{"compound": "Mo3Pd2", "space_group": "#139", "method": "r2SCAN", "formation energy from the elements [eV/atom]": 0.04}
{"compound": "Li2GaRhTi2O8", "space_group": "#19", "method": "r2SCAN+U", "formation energy from the elements [eV/atom]": -2.50}
{"compound": "SrYSc4Ga2Si2S2", "space_group": "#59", "method": "r2SCAN", "formation energy from the elements [eV/atom]": -1.29}
{"compound": "Sc4Hf4Ge7Se21", "space_group": "P3", "method": "r2SCAN+D4", "formation energy from the elements [eV/atom]": -1.12}
{"compound": "gamma-C2S", "space_group": "#62", "method": "r2SCAN+rVV10", "formation energy from the elements [eV/atom]": -3.38, "measured": "formation enthalpy = -539 kcal/mol (γ, single crystal, 298 K)"}
{"compound": "Ca4Bi9CdSbO30", "space_group": "#143", "method": "HSEsol", "formation energy from the elements [eV/atom]": -1.32}
{"compound": "W2GaGeSi2", "space_group": "#39", "method": "r2SCAN", "formation energy from the elements [eV/atom]": -0.09}
{"compound": "CsTbTeI2", "space_group": "#62", "method": "r2SCAN+rVV10", "formation energy from the elements [eV/atom]": -1.73}
{"compound": "Sc2Fe3Co", "space_group": "#194", "method": "r2SCAN", "formation energy from the elements [eV/atom]": -0.23}
{"compound": "YScRh2Te2", "space_group": "#122", "method": "r2SCAN+rVV10", "formation energy from the elements [eV/atom]": -1.21}
{"compound": "Sr2CuPaO6", "space_group": "#14", "method": "r2SCAN", "formation energy from the elements [eV/atom]": -2.80}
{"compound": "lead(IV) oxide (PbO2)", "space_group": "#164", "method": "r2SCAN+rVV10", "formation energy from the elements [eV/atom]": -0.87, "measured": "PbO2 (β, tetragonal, P42/mnm): formation enthalpy = -276.6 kJ/mol (298 K)"}
{"compound": "Mg15GaSi15BAs32", "space_group": "P1", "method": "r2SCANh", "formation energy from the elements [eV/atom]": -0.39}
{"compound": "SrMn2N4", "space_group": "#97", "method": "r2SCAN", "formation energy from the elements [eV/atom]": -0.41}
{"compound": "Zr5Cd2PbB8", "space_group": "P3m1", "method": "r2SCAN", "formation energy from the elements [eV/atom]": -0.81}
{"compound": "YbBe11Se12", "space_group": "#162", "method": "HSE06", "formation energy from the elements [eV/atom]": -0.47}
{"compound": "Mg4Ag11Be", "space_group": "#38", "method": "r2SCAN", "formation energy from the elements [eV/atom]": -0.07}
{"compound": "Cs2Au3", "space_group": "Cmce", "method": "r2SCAN+rVV10", "formation energy from the elements [eV/atom]": -0.29}
{"compound": "Cs2Rb3Sr2Ta2O8F3", "space_group": "C2/m", "method": "PBE0", "formation energy from the elements [eV/atom]": -2.79}
{"compound": "Hf5CuSn3", "space_group": "#193", "method": "r2SCAN", "formation energy from the elements [eV/atom]": -0.42}
{"compound": "NaLiSr4Co16Al12Si4", "space_group": "P4mm", "method": "r2SCAN", "formation energy from the elements [eV/atom]": -0.45}
{"compound": "NaAlSi", "space_group": "#194", "method": "r2SCAN", "formation energy from the elements [eV/atom]": -0.05}
{"compound": "Cu2PoO4", "space_group": "I41/a", "method": "r2SCAN+U+rVV10", "formation energy from the elements [eV/atom]": -0.99}
{"compound": "Pt2Au3GeTe12", "space_group": "#10", "method": "r2SCAN+rVV10", "formation energy from the elements [eV/atom]": -0.17}
{"compound": "CuTiRuO6", "space_group": "Cmmm", "method": "r2SCANh", "formation energy from the elements [eV/atom]": -1.62}
{"compound": "Ca4Pt3TiO12", "space_group": "#148", "method": "r2SCAN", "formation energy from the elements [eV/atom]": -2.12}
{"compound": "Li2Ba2AsP", "space_group": "#59", "method": "HSE06", "formation energy from the elements [eV/atom]": -1.09}
{"compound": "AgTe5", "space_group": "#63", "method": "r2SCAN+D4", "formation energy from the elements [eV/atom]": 0.01}
{"compound": "Ti2BC", "space_group": "#51", "method": "r2SCAN", "formation energy from the elements [eV/atom]": -0.93}
{"compound": "Sc14Al5Hf2N12", "space_group": "#51", "method": "r2SCAN", "formation energy from the elements [eV/atom]": -1.67}
{"compound": "SrScGaSiO6", "space_group": "#14", "method": "r2SCAN", "formation energy from the elements [eV/atom]": -3.14}
{"compound": "Sc7Pd39BeSn8Si", "space_group": "#44", "method": "PBEsol", "formation energy from the elements [eV/atom]": -0.67}